r2SCAN run on Ru2Ni4AlGe5 (space group I4/mmm) finished: atomic volume = 12.7 Å³/atom